Simulation summary

We ran dielectric-dependent r²SCAN hybrid on r²SCAN geometries on undissociated screw dislocation with interstitial N at its core, in Si (#227) (Burgers vector 1/2⟨110⟩, line along ⟨110⟩, core structure: glide set, reconstructed with a double period, one defect per 15.4 Å of line) (remark: the same calculation in r2SCAN missed its lab check) and found that its binding energy to the dislocation (positive if they attract, charge 0) is 1.98 eV.
When C_As at the Ga-core Lomer edge dislocation in As1 Ga1 (#216) (Burgers vector 1/2⟨110⟩, line along ⟨110⟩, glide plane (001), core structure: 5/7 ring, one defect per 16.0 Å of line) is calculated with r2SCAN (remark: this method missed its lab check in Si; includes the potential of a charged line, which depends on the cell; the crystal between the cell's cores is strongly sheared), the binding energy to the dislocation (positive if they attract, Fermi level 0.24 eV above the valence band) is 0.55 eV and the binding energy to the dislocation (positive if they attract, Fermi level 0.37 eV above the valence band) is 0.42 eV.
We ran HSE06 on r²SCAN geometries on P substituting for Si at the C-core basal-plane 90° Shockley partial in C1 Si1 (#186) (4H polytype, Burgers vector 1/3⟨1-100⟩, line along ⟨11-20⟩, glide plane (0001), core structure: glide set, with the double-period reconstruction, one defect per 12.3 Å of line) (remark: the same calculation in r2SCAN missed its lab check in Si) and found that its binding energy to the dislocation (positive if they attract, Fermi level 0.49 eV above the valence band) is 0.36 eV and its binding energy to the dislocation (positive if they attract, Fermi level 2.91 eV above the valence band) is 0.93 eV.
When substitutional As on the N site at a pure-edge threading dislocation (b = a) in Ga1 N1 (#186) (Burgers vector 1/3⟨11-20⟩, line along [0001], glide plane (1-100), core structure: 5/7 ring, one defect per 10.4 Å of line) is calculated with HSE06 on r²SCAN geometries (remark: the same calculation in r2SCAN missed its lab check in Si), the binding energy to the dislocation (positive if they attract, Fermi level 51% of the way up the gap, charge +2 at the core and 0 in the bulk) is 3.16 eV, the binding energy to the dislocation (positive if they attract, charge +1) is 4.27 eV and the binding energy to the dislocation (positive if they attract, charge 0) is 2.63 eV.